According to HSE06 on r²SCAN geometries, an H atom (neighbours In at 1.82 Å (which has 5 O), In at 1.99 Å (4 O); nearest O at 2.60 and 2.66 Å) at an O vacancy with one H 2.6 Å away (charge -1; as H on metal; the missing O was bonded to 3 In; the metals nearest to the vacant site are In at 1.9 Å, In at 2.2 Å, In at 2.3 Å, In at 2.9 Å and Zn at 3.2 Å) in amorphous indium gallium zinc oxide with an atomic ratio of In:Ga:Zn = 10:1:1 (remark: such values missed their lab check, which had only other elements; a learned potential made the glass; it may ionize in a larger cell; metals trap two of the electrons, and in HSE06 such forms are almost never as stable as charge +1) has a ²H quadrupole coupling constant C_Q of 0.063 MHz and an EFG tensor asymmetry of 0.23. According to DFT (r2SCAN), an H atom (neighbours In at 1.89 Å (which has 5 O), In at 1.93 Å (5 O), In at 2.31 Å (5 O); nearest O at 2.53 and 2.57 Å) at an O vacancy with one H 3.7 Å away (charge +1; as H on metal; the missing O was bonded to 3 In and 1 Zn; the metals nearest to the vacant site are Zn at 1.6 Å, In at 2.1 Å, In at 2.6 Å, Zn at 3.0 Å and In at 3.0 Å) in amorphous indium gallium zinc oxide with an atomic ratio of In:Ga:Zn = 5:1:3 (remark: such values missed their lab check, which had only other elements; a learned potential made the glass) has a ²H quadrupole coupling constant C_Q of 0.038 MHz and an EFG tensor asymmetry of 0.51. According to DFT (r2SCAN), an H atom (neighbours In at 1.79 Å (which has 5 O), Ga at 1.91 Å (4 O); nearest O at 2.29 and 2.39 Å) at interstitial H (charge -1; as H on metal; nearest metals In at 1.8 Å, Ga at 1.9 Å, Ga at 2.3 Å, In at 2.6 Å and Ga at 3.7 Å) in amorphous indium gallium zinc oxide with an atomic ratio of In:Ga:Zn = 3:2:1 (remark: such values missed their lab check, which had only other elements; a learned potential made the glass; usually not the lowest form at this charge; includes a lasting rearrangement of the glass) has a ²H quadrupole coupling constant C_Q of 0.045 MHz and an EFG tensor asymmetry of 0.48. According to DFT (r2SCAN), an H atom (neighbours Ga at 1.56 Å (which has 3 O); nearest O at 2.66 and 2.68 Å) at an O vacancy holding one H (charge -1; as H on metal; the missing O was bonded to 3 Ga; nearest metals Ga at 1.7 Å, Ga at 2.0 Å, Ga at 2.2 Å, Ga at 3.0 Å and Zn at 3.3 Å) in melt-quenched amorphous InGaZnO4 (quench rate 3 K/ps) (remark: such values missed their lab check, which had only other elements; a learned potential made the glass; metals trap two of the electrons, and in HSE06 such forms are almost never as stable as charge +1) has a ²H quadrupole coupling constant C_Q of 0.084 MHz and an EFG tensor asymmetry of 0.04. According to DFT (r2SCAN), an H atom (neighbours Ga at 1.72 Å (which has 4 O), Zn at 1.73 Å (3 O); nearest O at 2.58 and 2.60 Å; H at 2.18 Å) at an O vacancy holding two H (charge 0; as two H on metals; the missing O was bonded to 2 Ga and 1 Zn; nearest metals Ga at 1.7 Å, Zn at 1.8 Å, Ga at 2.1 Å, Ga at 3.0 Å and Ga at 3.3 Å) in amorphous Ga-Zn oxide (Ga:Zn = 2:1) (remark: such values missed their lab check, which had only other elements; a learned potential made the glass) has a ²H quadrupole coupling constant C_Q of 0.053 MHz and an EFG tensor asymmetry of 0.38. At the LAK on r²SCAN geometries level, an H atom (neighbours Ga at 1.60 Å (which has 3 O), In at 2.16 Å (4 O); nearest O at 2.75 and 2.78 Å) at an O vacancy holding one H (charge +1; as H on metal; the missing O was bonded to 1 In, 1 Ga and 1 Zn; nearest metals Ga at 1.7 Å, In at 2.3 Å, Zn at 2.4 Å, In at 3.3 Å and Zn at 3.3 Å) in amorphous In-Ga-Zn oxide (In:Ga:Zn = 2:1:2) (remark: such values missed their lab check, which had only other elements; a learned potential made the glass) shows a ²H quadrupole coupling constant C_Q of 0.077 MHz and an EFG tensor asymmetry of 0.12. According to LAK on r²SCAN geometries, an H atom (neighbours Zn at 1.68 Å (which has 3 O), Ga at 1.89 Å (4 O); nearest O at 2.42 and 2.49 Å) at interstitial H (charge -1; as H on metal; nearest metals Zn at 1.7 Å, Ga at 1.9 Å, Ga at 2.8 Å, In at 2.8 Å and Zn at 2.9 Å) in amorphous indium gallium zinc oxide with an atomic ratio of In:Ga:Zn = 1:3:6 (remark: such values missed their lab check, which had only other elements; a learned potential made the glass; usually not the lowest form at this charge) has a ²H quadrupole coupling constant C_Q of 0.065 MHz and an EFG tensor asymmetry of 0.05. According to DFT (r2SCAN), an H atom (of a hydroxyl; nearest O at 0.973 and 1.88 Å; its O has Zn at 1.93 Å (which has 5 O), In at 2.10 Å (6 O)) at interstitial H (charge +1; as a hydroxyl; nearest metals Zn at 2.6 Å, Ga at 2.8 Å, In at 2.8 Å, In at 2.8 Å and Ga at 2.9 Å) in amorphous indium gallium zinc oxide with an atomic ratio of In:Ga:Zn = 2:1:3 (remark: such values missed their lab check, which had only other elements; a learned potential made the glass; includes a lasting rearrangement of the glass) has a ²H quadrupole coupling constant C_Q of 0.261 MHz and an EFG tensor asymmetry of 0.06. According to LAK on r²SCAN geometries, an H atom (neighbours In at 1.87 Å (which has 6 O), In at 2.14 Å (5 O); nearest O at 2.44 and 2.59 Å; H at 2.20 Å) at an O vacancy holding two H (charge 0; as two H on metals; the missing O was bonded to 3 In and 1 Ga; nearest metals In at 2.1 Å, Ga at 2.2 Å, In at 2.3 Å, In at 2.4 Å and In at 3.3 Å) in amorphous indium gallium oxide with an atomic In:Ga ratio of 3:1 (remark: such values missed their lab check, which had only other elements; a learned potential made the glass) has a ²H quadrupole coupling constant C_Q of 0.033 MHz and an EFG tensor asymmetry of 0.66. At the HSE06 on r²SCAN geometries level, an H atom (of a hydroxyl; nearest O at 1.003 and 1.60 Å; its O has Ga at 1.93 Å (which has 4 O), Ga at 1.98 Å (5 O)) at interstitial H (charge +1; as a hydroxyl; nearest metals Ga at 2.3 Å, Ga at 2.4 Å, Ga at 2.7 Å, Ga at 3.0 Å and Ga at 3.0 Å) in amorphous indium gallium zinc oxide with an atomic ratio of In:Ga:Zn = 1:4:1 (remark: such values missed their lab check, which had only other elements; a learned potential made the glass) shows a ²H quadrupole coupling constant C_Q of 0.186 MHz and an EFG tensor asymmetry of 0.10. According to DFT (r2SCAN), an H atom (neighbours Zn at 1.59 Å (which has 3 O), Ga at 1.87 Å (3 O); nearest O at 2.40 and 2.78 Å; H at 2.19 Å) at an O vacancy holding two H (charge 0; as two H on metals; the missing O was bonded to 2 Ga and 1 Zn; nearest metals Ga at 1.8 Å, Ga at 1.9 Å, Zn at 2.4 Å, Zn at 2.6 Å and Ga at 3.4 Å) in amorphous Ga-Zn oxide (Ga:Zn = 1:1) (remark: such values missed their lab check, which had only other elements; a learned potential made the glass; includes a lasting rearrangement of the glass) has a ²H quadrupole coupling constant C_Q of 0.070 MHz and an EFG tensor asymmetry of 0.23. At the LAK on r²SCAN geometries level, an H atom (of a hydroxyl; nearest O at 0.971 and 2.00 Å; its O has Zn at 2.01 Å (which has 5 O), In at 2.16 Å (6 O)) at interstitial H (charge -1; as a hydroxyl; nearest metals Zn at 2.2 Å, In at 2.5 Å, Zn at 2.5 Å, Zn at 2.6 Å and Zn at 2.7 Å) in amorphous In-Zn oxide (In:Zn = 1:2) (remark: such values missed their lab check, which had only other elements; a learned potential made the glass; it may ionize in a larger cell; metals trap two of the electrons, and in HSE06 such forms are almost never as stable as charge +1; includes a lasting rearrangement of the glass) shows a ²H quadrupole coupling constant C_Q of 0.271 MHz and an EFG tensor asymmetry of 0.06. According to HSE06 on r²SCAN geometries, an H atom (neighbours Ga at 1.58 Å (which has 4 O); nearest O at 2.64 and 2.66 Å) at an O vacancy holding one H (charge +1; as H on metal; the missing O was bonded to 3 Ga; nearest metals Ga at 1.9 Å, Ga at 2.3 Å, Ga at 2.7 Å, Ga at 2.9 Å and Ga at 2.9 Å) in amorphous indium gallium oxide with an atomic In:Ga ratio of 1:2 (remark: such values missed their lab check, which had only other elements; a learned potential made the glass) has a ²H quadrupole coupling constant C_Q of 0.072 MHz and an EFG tensor asymmetry of 0.09. According to LAK on r²SCAN geometries, an H atom (neighbours In at 1.80 Å (which has 4 O); nearest O at 2.64 and 2.75 Å) at an O vacancy with one H 2.6 Å away (charge -1; as H on metal; the missing O was bonded to 2 In and 1 Ga; the metals nearest to the vacant site are Ga at 1.6 Å, In at 1.9 Å, In at 2.0 Å, Ga at 3.6 Å and In at 3.7 Å) in amorphous indium gallium oxide with an atomic In:Ga ratio of 1:1 (remark: such values missed their lab check, which had only other elements; a learned potential made the glass; metals trap two of the electrons, and in HSE06 such forms are almost never as stable as charge +1) has a ²H quadrupole coupling constant C_Q of 0.049 MHz and an EFG tensor asymmetry of 0.02. According to LAK on r²SCAN geometries, an H atom (of a hydroxyl; nearest O at 1.001 and 1.61 Å; its O has Ga at 1.89 Å (which has 5 O), Ga at 1.89 Å (4 O)) at interstitial H (charge -1; as a hydroxyl; nearest metals Ga at 2.4 Å, Ga at 2.5 Å, Ga at 2.5 Å, Ga at 2.6 Å and Zn at 2.6 Å) in amorphous gallium zinc oxide with an atomic Ga:Zn ratio of 5:1 (remark: such values missed their lab check, which had only other elements; a learned potential made the glass; metals trap two of the electrons; includes a lasting rearrangement of the glass) has a ²H quadrupole coupling constant C_Q of 0.181 MHz and an EFG tensor asymmetry of 0.17. According to DFT (r2SCAN), an H atom (neighbours Ga at 1.71 Å (which has 3 O), Ga at 1.71 Å (3 O); nearest O at 2.81 and 2.81 Å) at an O vacancy holding two H (charge +2; as one H on metal and a hydroxyl; the missing O was bonded to 3 Ga; nearest metals Ga at 1.9 Å, Ga at 1.9 Å, Ga at 3.1 Å, Ga at 3.8 Å and Ga at 3.9 Å) in amorphous indium gallium oxide with an atomic In:Ga ratio of 1:5 (remark: such values missed their lab check, which had only other elements; a learned potential made the glass) has a ²H quadrupole coupling constant C_Q of 0.072 MHz and an EFG tensor asymmetry of 0.34. At the DFT (r2SCAN) level, an H atom (neighbours Ga at 1.90 Å (which has 4 O), In at 1.95 Å (4 O), In at 2.43 Å (5 O); nearest O at 2.47 and 2.51 Å) at an O vacancy holding one H (charge +1; as H on metal; the missing O was bonded to 2 In and 1 Ga; nearest metals Ga at 2.0 Å, In at 2.1 Å, In at 2.2 Å, In at 3.4 Å and In at 3.6 Å) in amorphous indium gallium oxide with an atomic In:Ga ratio of 2:1 (remark: such values missed their lab check, which had only other elements; a learned potential made the glass; includes a lasting rearrangement of the glass) shows a ²H quadrupole coupling constant C_Q of 0.028 MHz and an EFG tensor asymmetry of 0.86. At the DFT (r2SCAN) level, an H atom (of a hydroxyl; nearest O at 0.981 and 1.82 Å; its O has Ga at 1.83 Å (which has 4 O), Zn at 1.92 Å (4 O)) at interstitial H (charge +1; as a hydroxyl; nearest metals Ga at 2.4 Å, Zn at 2.6 Å, Ga at 2.7 Å, Ga at 2.9 Å and Zn at 3.0 Å) in amorphous indium gallium zinc oxide with an atomic ratio of In:Ga:Zn = 1:3:2 (remark: such values missed their lab check, which had only other elements; a learned potential made the glass) shows a ²H quadrupole coupling constant C_Q of 0.241 MHz and an EFG tensor asymmetry of 0.09. At the LAK on r²SCAN geometries level, an H atom (of a hydroxyl; nearest O at 0.969 and 2.46 Å; its O has Ga at 2.02 Å (which has 5 O), Ga at 2.04 Å (6 O), Ga at 2.23 Å (5 O)) at interstitial H (charge -1; as a hydroxyl; nearest metals Ga at 2.4 Å, Ga at 2.5 Å, In at 2.6 Å, Ga at 2.7 Å and In at 2.9 Å) in amorphous indium gallium zinc oxide with an atomic ratio of In:Ga:Zn = 2:3:1 (remark: such values missed their lab check, which had only other elements; a learned potential made the glass; it may ionize in a larger cell; metals trap two of the electrons, and in HSE06 such forms are almost never as stable as charge +1) shows a ²H quadrupole coupling constant C_Q of 0.286 MHz and an EFG tensor asymmetry of 0.08. According to DFT (r2SCAN), an H atom (neighbours Zn at 1.85 Å (which has 3 O), In at 1.95 Å (5 O), Zn at 1.99 Å (3 O); nearest O at 2.56 and 2.62 Å) at an O vacancy holding one H (charge -1; as H on metal; the missing O was bonded to 2 In and 2 Zn; nearest metals Zn at 1.7 Å, Zn at 2.0 Å, In at 2.1 Å, In at 2.1 Å and In at 3.1 Å) in amorphous indium gallium zinc oxide with an atomic ratio of In:Ga:Zn = 1:1:2 (remark: such values missed their lab check, which had only other elements; a learned potential made the glass; it may ionize in a larger cell; metals trap two of the electrons, and in HSE06 such forms are almost never as stable as charge +1) has a ²H quadrupole coupling constant C_Q of -0.031 MHz and an EFG tensor asymmetry of 0.37. At the DFT (r2SCAN) level, an H atom (neighbours Zn at 1.57 Å (which has 3 O), Zn at 1.70 Å (3 O); nearest O at 2.44 and 2.47 Å) at an O vacancy with one H 2.2 Å away (charge -1; as H on metal; the missing O was bonded to 4 Zn; the metals nearest to the vacant site are Zn at 1.6 Å, Zn at 1.6 Å, Zn at 1.9 Å, Zn at 2.3 Å and Zn at 3.4 Å) in amorphous indium zinc oxide with an atomic In:Zn ratio of 1:5 (remark: such values missed their lab check, which had only other elements; a learned potential made the glass; it may ionize in a larger cell; metals trap two of the electrons, and in HSE06 such forms are almost never as stable as charge +1) shows a ²H quadrupole coupling constant C_Q of 0.065 MHz and an EFG tensor asymmetry of 0.48. At the HSE06 on r²SCAN geometries level, an H atom (of a hydroxyl; nearest O at 0.991 and 1.77 Å; its O has Ga at 2.05 Å (which has 6 O), In at 2.26 Å (5 O), In at 2.34 Å (6 O)) at interstitial H (charge +1; as a hydroxyl; nearest metals Ga at 2.7 Å, In at 2.7 Å, In at 2.8 Å, In at 2.9 Å and In at 3.0 Å) in amorphous In-Ga-Zn oxide (In:Ga:Zn = 4:1:1) (remark: such values missed their lab check, which had only other elements; a learned potential made the glass; includes a lasting rearrangement of the glass) shows a ²H quadrupole coupling constant C_Q of 0.219 MHz and an EFG tensor asymmetry of 0.05. According to LAK on r²SCAN geometries, an H atom (of a hydroxyl; nearest O at 1.000 and 1.59 Å; its O has Zn at 1.97 Å (which has 5 O), Zn at 2.00 Å (4 O), Zn at 2.02 Å (4 O)) at interstitial H (charge -1; as a hydroxyl; nearest metals Zn at 2.2 Å, Zn at 2.4 Å, Zn at 2.5 Å, Zn at 2.5 Å and Zn at 2.6 Å) in amorphous indium zinc oxide with an atomic In:Zn ratio of 1:3 (remark: such values missed their lab check, which had only other elements; a learned potential made the glass; it may ionize in a larger cell; metals trap two of the electrons, and in HSE06 such forms are almost never as stable as charge +1) has a ²H quadrupole coupling constant C_Q of 0.181 MHz and an EFG tensor asymmetry of 0.06. According to HSE06 on r²SCAN geometries, an H atom (neighbours Ga at 1.69 Å (which has 3 O), Ga at 1.79 Å (3 O); nearest O at 2.66 and 2.82 Å) at an O vacancy holding one H (charge +1; as H on metal; the missing O was bonded to 3 Ga; nearest metals Ga at 1.7 Å, Ga at 1.9 Å, Ga at 2.8 Å, Ga at 2.9 Å and Ga at 3.2 Å) in am-Ga2O3 (remark: such values missed their lab check, which had only other elements; a learned potential made the glass) has a ²H quadrupole coupling constant C_Q of 0.068 MHz and an EFG tensor asymmetry of 0.37. According to HSE06 on r²SCAN geometries, an H atom (of a hydroxyl; nearest O at 0.991 and 1.80 Å; its O has Zn at 1.96 Å (which has 4 O), Ga at 2.15 Å (5 O), In at 2.31 Å (5 O)) at interstitial H (charge -1; as a hydroxyl; nearest metals Ga at 2.4 Å, In at 2.5 Å, Ga at 2.5 Å, Zn at 2.6 Å and Zn at 2.6 Å) in amorphous indium gallium zinc oxide with an atomic ratio of In:Ga:Zn = 5:1:6 (remark: such values missed their lab check, which had only other elements; a learned potential made the glass; it may ionize in a larger cell; metals trap two of the electrons, and in HSE06 such forms are almost never as stable as charge +1; includes a lasting rearrangement of the glass) has a ²H quadrupole coupling constant C_Q of 0.220 MHz and an EFG tensor asymmetry of 0.04. At the DFT (r2SCAN) level, an H atom (neighbours Zn at 1.77 Å (which has 2 O), Zn at 1.95 Å (4 O), Zn at 2.05 Å (2 O); nearest O at 2.55 and 2.73 Å) at an O vacancy with one H 2.6 Å away (charge -1; as H on metal; the missing O was bonded to 1 Ga and 2 Zn; the metals nearest to the vacant site are Zn at 1.4 Å, Zn at 1.5 Å, Zn at 1.8 Å, Ga at 2.5 Å and Zn at 2.9 Å) in amorphous gallium zinc oxide with an atomic Ga:Zn ratio of 1:5 (remark: such values missed their lab check, which had only other elements; a learned potential made the glass; it may ionize in a larger cell; metals trap two of the electrons, and in HSE06 such forms are almost never as stable as charge +1) shows a ²H quadrupole coupling constant C_Q of 0.029 MHz and an EFG tensor asymmetry of 0.59. According to DFT (r2SCAN), an H atom (neighbours Zn at 1.85 Å (which has 4 O), Ga at 1.87 Å (4 O), In at 1.97 Å (4 O); nearest O at 2.46 and 2.58 Å) at an O vacancy holding two H (charge 0; as two H on metals; the missing O was bonded to 1 In, 2 Ga and 1 Zn; nearest metals Ga at 1.7 Å, Zn at 1.8 Å, In at 2.2 Å, Ga at 3.1 Å and In at 3.7 Å) in amorphous indium gallium zinc oxide with an atomic ratio of In:Ga:Zn = 2:1:1 (remark: such values missed their lab check, which had only other elements; a learned potential made the glass) has a ²H quadrupole coupling constant C_Q of -0.032 MHz and an EFG tensor asymmetry of 0.67. At the HSE06 on r²SCAN geometries level, an H atom (of a hydroxyl; nearest O at 0.965 and 2.67 Å; its O has Zn at 2.05 Å (which has 4 O), Zn at 2.12 Å (5 O), Zn at 2.13 Å (5 O)) at interstitial H (charge -1; as a hydroxyl; nearest metals Zn at 2.5 Å, Zn at 2.5 Å, In at 2.7 Å, Zn at 2.7 Å and Zn at 2.8 Å) in amorphous indium gallium zinc oxide with an atomic ratio of In:Ga:Zn = 1:1:4 (remark: such values missed their lab check, which had only other elements; a learned potential made the glass; metals trap two of the electrons, and in HSE06 such forms are almost never as stable as charge +1; includes a lasting rearrangement of the glass) shows a ²H quadrupole coupling constant C_Q of 0.308 MHz and an EFG tensor asymmetry of 0.02.